Task: estimate the r2SCAN result for MnSn2 in I4/mcm.
Answer: elongation of the equilibrium shape 1, flatness of the equilibrium shape 1.01, mean surface energy of the equilibrium shape 0.72 J/m², formation energy of a 5 nm particle 0.134 eV per atom and sphericity of the equilibrium shape 0.95

Task: estimate the r2SCAN result for SnIrO4 in P21/c.
Answer: bulk modulus 239 GPa